Calculated properties

Within DFT-r2SCAN, N on O's site in amorphous In-Ga-Zn oxide (In:Ga:Zn = 1:4:1) (remark: a learned potential made the glass; not checked against measurements, and a related check on crystals missed) is found to have a site-to-site standard deviation of the +1/-1 thermodynamic transition level of 0.24 eV and an intersite standard deviation of the height of the (+1/-1) level above the top of the valence band of 0.18 eV.
Within HISS, an O vacancy in amorphous Ga-Zn oxide (Ga:Zn = 1:2) (remark: a learned potential made the glass; not checked against measurements) is found to have a site-to-site standard deviation of the +2/0 thermodynamic transition level of 0.28 eV, a site-to-site standard deviation of the +2/0 thermodynamic transition level, allowing any energy-lowering hop in each charge state of 0.25 eV and a σ of ε(+2/0) over sites, both charges on the same site of 0.27 eV.
Within HISS, Cl_O in amorphous In-Ga-Zn-O (In:Ga:Zn = 2:1:2) (remark: a learned potential made the glass; not checked against measurements; some of its traps are shallow in r2SCAN, and may ionise in a larger cell) is found to have a site-to-site standard deviation of the +1/-1 thermodynamic transition level of 0.52 eV.
amorphous indium zinc oxide (In:Zn = 5:1 in atomic ratio) with interstitial oxygen was studied in DFT-r2SCAN (remark: a learned potential made the glass; not checked against measurements, and a related check on crystals missed), where its site-to-site standard deviation of the 0/-2 thermodynamic transition level equals 0.16 eV and its intersite standard deviation of the height of the (0/-2) level above the top of the valence band equals 0.21 eV.
an O vacancy holding one H in amorphous InGaZnO4 was studied in DFT-r2SCAN (remark: a learned potential made the glass; not checked against measurements; the RPA puts such levels lower in energy; leaves out sites that trap nothing; some of its traps are shallow in r2SCAN, and may ionise in a larger cell), where its site-to-site standard deviation of the +1/-1 thermodynamic transition level equals 0.24 eV and its site-to-site standard deviation of the +1/-1 thermodynamic transition level, allowing any energy-lowering hop in each charge state equals 0.25 eV.
Within DFT-HSE06, F_O in amorphous In-Ga-Zn-O (In:Ga:Zn = 1:3:2) (remark: a learned potential made the glass; not checked against measurements; some of its traps are shallow in r2SCAN, and may ionise in a larger cell) is found to have a site-to-site standard deviation of the +1/-1 thermodynamic transition level of 0.17 eV.
Within DFT-HSE06, interstitial hydrogen in amorphous indium gallium zinc oxide (In:Ga:Zn = 5:1:3) (remark: a learned potential made the glass; not checked against measurements; the RPA puts such levels lower in energy) is found to have an intersite standard deviation of the (+1/-1) level position (hydride centres only in the -1 state) of 0.19 eV.
a single H substituting for one O in amorphous In–Zn oxide of composition In:Zn = 1:3 was studied in DFT-r2SCAN (remark: a learned potential made the glass; not checked against measurements; the RPA puts such levels lower in energy; some of its traps are shallow in r2SCAN, and may ionise in a larger cell), where its site-to-site standard deviation of the +1/-1 thermodynamic transition level equals 0.25 eV and its site-to-site standard deviation of the +1/-1 thermodynamic transition level, allowing any energy-lowering hop in each charge state equals 0.26 eV.